compound; symmetry; system; functional; remark; result; measured
Hf2Si4Ta3; P41212; -; r2SCAN; -; "shear modulus 120 GPa; Young's modulus 298 GPa"; -
C2TiV2 (010); Immm; -; PBEsol; -; surface energy 2.48 J/m²; -
Bi3Sb; R3m; -; rev-vdW-DF2; -; volume 34.8 Å³ per atom; -
In4Rh2Sc5 (041); Pbam; -; r2SCAN; -; surface energy 1.32 J/m²; -
DyLi3Pd8Sn4 (221); Pm-3m; -; r2SCAN; -; surface energy 1.01 J/m²; -
Cr2Ga6Hf3; Pmmn; -; r2SCAN; -; bulk modulus 112 GPa; -
barium tetragermanate-type BaO9Si4; P321; -; r2SCAN; -; "electronic permittivity 2.86; lowest optical vibration at Γ 58 cm⁻¹; highest vibration at Γ, with the longitudinal shift 1105 cm⁻¹"; -
SrRh2Ga3; P6/mmm; -; r2SCAN; -; "density 7.65 g/cm³; energy above competing phases 108 meV/atom; cohesive energy 4.16 eV/atom; states at Fermi level 0.51 per eV per atom"; -
CoFeSiTi; F-43m; -; r2SCAN; -; "shear modulus 128 GPa; Young's modulus 319 GPa"; -
defect chalcopyrite CdGa2S4; I-4; -; r2SCAN; -; electronic permittivity by r2SCAN 5.32; electronic permittivity 6.2 (along c, 300 K)
NbGaGe; Fdd2; (111) surface; r2SCAN; -; surface energy 1.59 J/m²; -
NiSi2Ta2 (11-2); C2/m; no spin; r2SCAN; -; surface energy 2.43 J/m²; -
Al12Mg17; I-43m; -; r2SCAN; -; magnetic moment 0.00 μB per atom; -
CuTi3; P4/mmm; -; r2SCAN; -; formation energy -0.05 eV per atom; -
Sc2RhGa8; P4/mmm; (112) surface; r2SCAN; -; surface energy 1.13 J/m²; -
AsInTe3; R3m; -; HSE06; without spin-orbit coupling; calculated band gap 0.09 eV; -